First-principles data

With r²SCAN, we obtain for B7N3P3As (Imm2) a volume per atom of 9.3 Å³/atom.